Computed values

According to r2SCAN, Rb2ThF7 (space group C2/c) has a calculated VBM–CBM gap of 1.4 eV.

At the r2SCAN level, Sr2Cu3GaGe4 (space group P-4m2) shows an interband ε_2 at 0.5 eV of 57, an interband ε_2 at 0.75 eV of 27, an interband ε_2 at 1 eV of 16, an interband ε_2 at 1.25 eV of 12, an interband ε_2 at 1.5 eV of 11 and an interband ε_2 at 2 eV of 13.

At the r2SCAN level, Y2Pt4Ga3Sn (space group P-4m2) shows a C11 of 175 GPa, a C12 of 110 GPa, a C13 of 129 GPa, a C33 of 193 GPa, a C44 of 49.5 GPa and a C66 of 60.7 GPa.

According to r2SCAN, Ir2ZnSi (space group Fm-3m) has a real dielectric function ε_1(633 nm) of 3.4 and an absorptive part ε_2 of the complex permittivity for 633 nm light of 17.

According to r2SCAN, Ca2Pd2Cd (space group Immm) has a reflectance at 450 nm of 44 %, a reflectance at 550 nm of 55 %, a reflectance at 633 nm of 52 % and a reflectance at 650 nm of 55 %.

At the r2SCAN+U level, SrFe(CO3)2 (space group P-1) shows a C11 of 181 GPa, a C12 of 78.5 GPa, a C13 of 67.2 GPa, a C22 of 162 GPa, a C23 of 65.6 GPa and a C33 of 92.9 GPa.

At the r2SCAN level, Nb2CrPt9 (space group P4/mmm) (remark: metallic, and in good metals electrons carry most of the heat) shows a Pugh's ductility index (B/G) of 2.39, a longitudinal wave speed c_L of 4.67 km s⁻¹, a transverse acoustic velocity of 2.42 km s⁻¹, a mean sound velocity v_m of 2.71 km s⁻¹, a Debye temperature T_D of 324 K and an amorphous limit of the lattice thermal conductivity of 0.85 W/(m K).

According to r2SCAN+rVV10, Ca5Au2Sb5 (space group C2/m) has a bulk resistivity times mean free path along the axis where the product is largest of 79.0 ×10⁻¹⁶ Ω m².

According to r2SCAN+U, Li2Mn3F8 (space group P-1) has a m_h* (10° from c*) of 7.8 m0 and an effective hole mass along a direction tilted 19° from the normal to the b–c plane of 32 m0.

At the r2SCAN level, Hf2RhAu (space group P4/mmm) shows a bulk resistivity times mean free path along the axis where the product is largest of 17.1 ×10⁻¹⁶ Ω m².

At the r2SCAN+U level, NiV2O6 (space group C2/m) shows a mean Bader basin volume V_Bader of Ni of 9.2 Å³, a mean Bader basin volume V_Bader of V of 6.7 Å³ and a mean Bader basin volume V_Bader of O of 12.8 Å³.

At the r2SCAN+rVV10 level, C16H13Cl2N3S (space group C2/c) shows an average Bader charge of C of 0.19 e, an average Bader charge of H of 0.12 e, an average Bader charge of N of -1.32 e, an average Bader charge of S of -0.17 e and an average Bader charge of Cl of -0.25 e.